(10-10)-oriented Hf2ZrCN2 surface (P-3m1), 5.6 Å film
functional: PBE
DOS within ~0.2 eV of EF: 0.497 states/eV per atom

RuCoSi2 (P4/mmm)
functional: PBEsol
DOS within ~0.2 eV of EF: 0.459 states/eV per atom
G_VRH: 90.74 GPa
VRH Young's modulus: 243.6 GPa
C11: 395.6 GPa
C12: 205.7 GPa
C13: 168.2 GPa

(110)-oriented β1-NiZn surface, 3.8 Å film
functional: PBEsol
DOS within ~0.2 eV of EF: 0.534 states/eV per atom

PdIn2, (010) film, about 7 Å thick ({100} on the underlying tetragonal axes), with Au for the outermost In
functional: PBEsol
remark: doubtful
DOS within ~0.2 eV of EF: 0.450 states/eV per atom

rock-salt SiC (Fm-3m), (001) surface, 8.1 Å film
functional: PW91
DOS within ~0.2 eV of EF: 0.302 states/eV per atom

(10-10)-oriented tantalum nitride surface (P63/mmc), 5.1 Å film
functional: r2SCAN+SOC
DOS within ~0.2 eV of EF: 0.528 states/eV per atom

rock-salt ZrN (Fm-3m), (110) surface, 11.3 Å film
functional: AM05
DOS within ~0.2 eV of EF: 0.372 states/eV per atom

(100)-oriented TiW surface (Cmmm), 6.3 Å film
functional: r²SCAN
DOS within ~0.2 eV of EF: 1.601 states/eV per atom

(100)-oriented indium bismuthide surface (P4/nmm), 5.0 Å film
functional: PW91
remark: doubtful
DOS within ~0.2 eV of EF: 0.236 states/eV per atom

CoNiGeSi (Pmc21)
functional: PBEsol
DOS within ~0.2 eV of EF: 0.352 states/eV per atom

(11-20)-oriented RuRh surface (R-3m), 5.3 Å film
functional: PBE
DOS within ~0.2 eV of EF: 1.620 states/eV per atom

SrPd2As2 (I4/mmm), (100) surface, 6.5 Å film
functional: optB88-vdW
DOS within ~0.2 eV of EF: 0.509 states/eV per atom

(10-10)-oriented NbSiC2 surface (P63mc), 13.8 Å film
functional: LDA
DOS within ~0.2 eV of EF: 0.279 states/eV per atom

(10-10)-oriented Zr2BC surface (R-3m), 4.8 Å film
functional: WC
DOS within ~0.2 eV of EF: 0.675 states/eV per atom

Hf2Ti2CN (Cmmm), (010) surface, 15.3 Å film
functional: PBE
DOS within ~0.2 eV of EF: 0.718 states/eV per atom

(0001)-oriented LiIn2 surface (P-3m1), 21.7 Å film
functional: PBE+D3(BJ)
DOS within ~0.2 eV of EF: 0.411 states/eV per atom

(11-20)-oriented TaNb3N4 surface (P-6m2), 7.4 Å film
functional: r²SCAN
DOS within ~0.2 eV of EF: 0.362 states/eV per atom

(100)-oriented CdAl2 surface (Immm), 13.0 Å film
functional: RPBE
remark: doubtful
DOS within ~0.2 eV of EF: 0.394 states/eV per atom

(11-20)-oriented InGaTe2 surface (R-3m), 6.4 Å film
functional: r²SCAN
DOS within ~0.2 eV of EF: 0.255 states/eV per atom

CoMoS2Se2 (Cm), sheet, 2 layers
functional: rev-vdW-DF2
DOS within ~0.2 eV of EF: 0.751 states/eV per atom

(010)-oriented Zr2CSi surface (Pmc21), 5.0 Å film
functional: PBEsol
DOS within ~0.2 eV of EF: 0.800 states/eV per atom

delta-WN (P-6m2), (11-20) surface, 7.2 Å film
functional: r2SCAN+rVV10
DOS within ~0.2 eV of EF: 0.546 states/eV per atom

WC-type MoN (P-6m2), (11-20) surface, 8.5 Å film
functional: rev-vdW-DF2
DOS within ~0.2 eV of EF: 0.612 states/eV per atom

(100)-oriented LaIrSi3 surface (I4mm), 4.3 Å film
functional: PBE
DOS within ~0.2 eV of EF: 0.639 states/eV per atom

(110)-oriented Re2AlB2 surface (Cmmm), 11.7 Å film
functional: PBEsol
DOS within ~0.2 eV of EF: 0.494 states/eV per atom

palladium, slab model of the (10-10) surface, about 9 Å thick, with Rh for the outermost Pd
functional: LDA
remark: doubtful
DOS within ~0.2 eV of EF: 1.997 states/eV per atom

Nb2W3 (C2/m), (110) surface, 4.3 Å film
functional: AM05
DOS within ~0.2 eV of EF: 1.031 states/eV per atom

(100)-oriented Mg2Hg surface (Pnma), 6.1 Å film
functional: LDA
DOS within ~0.2 eV of EF: 0.352 states/eV per atom

Hf2V2CN3 (C2/m), (010) surface, 7.7 Å film
functional: LDA
DOS within ~0.2 eV of EF: 0.651 states/eV per atom

PdAuAl4 (R-3m)
functional: PW91
DOS within ~0.2 eV of EF: 0.345 states/eV per atom

HfIr3, slab model of the (111) surface, about 9 Å thick, with Ta for the outermost Hf
functional: PBEsol
DOS within ~0.2 eV of EF: 1.040 states/eV per atom

(100)-oriented WIrO4 surface (Cmmm), 9.8 Å film
functional: r²SCAN
DOS within ~0.2 eV of EF: 0.587 states/eV per atom